DFT results

We ran r2SCAN+SOC on Y₅Si₃N₉ in Cmce and found that its VB spin splitting is 0.00 meV, its linear spin-splitting coefficient for holes is 0.00 eV Å, its spin-orbit-induced spin splitting in the conduction band is 0.00 meV and its conduction-band spin-splitting constant α is 0.00 eV Å.
When ameghinite (NaB₃O₃(OH)₄) is calculated with r2SCAN+SOC, the VB spin splitting is 0.00 meV, the linear spin-splitting coefficient for holes is 0.00 eV Å, the spin-orbit-induced spin splitting in the conduction band is 0.00 meV and the conduction-band spin-splitting constant α is 0.00 eV Å.
When CuPaS3 in Cmcm is calculated with r2SCAN+SOC, the VB spin splitting is 0.00 meV, the linear spin-splitting coefficient for holes is 0.00 eV Å, the spin-orbit-induced spin splitting in the conduction band is 0.00 meV and the conduction-band spin-splitting constant α is 0.00 eV Å.
When barium zinc oxysulfide in P3m1 is calculated with r2SCAN+SOC, the VB spin splitting is 140 meV and the spin-orbit-induced spin splitting in the conduction band is 0.00 meV.
When TlZnAsO₄ in P2₁ is calculated with r2SCAN+SOC, the VB spin splitting is 2 meV and the spin-orbit-induced spin splitting in the conduction band is 14 meV.
We ran r2SCAN+SOC on Mg₂VN₃ in C2/c and found that its VB spin splitting is 0.00 meV, its linear spin-splitting coefficient for holes is 0.00 eV Å, its spin-orbit-induced spin splitting in the conduction band is 0.00 meV and its conduction-band spin-splitting constant α is 0.00 eV Å.
We ran r2SCAN+SOC on ZnSnP₂O₇ in P1̄ and found that its VB spin splitting is 0.00 meV, its linear spin-splitting coefficient for holes is 0.00 eV Å, its spin-orbit-induced spin splitting in the conduction band is 0.00 meV and its conduction-band spin-splitting constant α is 0.00 eV Å.
When Rb₃H₂I in P3̄m1 is calculated with r2SCAN+SOC, the VB spin splitting is 0.00 meV, the linear spin-splitting coefficient for holes is 0.00 eV Å, the spin-orbit-induced spin splitting in the conduction band is 0.00 meV and the conduction-band spin-splitting constant α is 0.00 eV Å.
When Rb₄ThMo₄O₁₆ in C2/c is calculated with r2SCAN+SOC, the VB spin splitting is 0.00 meV, the linear spin-splitting coefficient for holes is 0.00 eV Å, the spin-orbit-induced spin splitting in the conduction band is 0.00 meV and the conduction-band spin-splitting constant α is 0.00 eV Å.
When C₂₂H₂₈Br₂N₄O₂PdS₂ in P1̄ is calculated with r2SCAN+SOC, the VB spin splitting is 0.00 meV, the linear spin-splitting coefficient for holes is 0.00 eV Å, the spin-orbit-induced spin splitting in the conduction band is 0.00 meV and the conduction-band spin-splitting constant α is 0.00 eV Å.
When Cs₂PbZn₂Te₄ in C2/m is calculated with r2SCAN+SOC, the VB spin splitting is 0.00 meV, the linear spin-splitting coefficient for holes is 0.00 eV Å, the spin-orbit-induced spin splitting in the conduction band is 0.00 meV and the conduction-band spin-splitting constant α is 0.00 eV Å.
When In₂Sn₂Te₅ in C2/m is calculated with r2SCAN+SOC, the VB spin splitting is 0.00 meV, the linear spin-splitting coefficient for holes is 0.00 eV Å, the spin-orbit-induced spin splitting in the conduction band is 0.00 meV and the conduction-band spin-splitting constant α is 0.00 eV Å.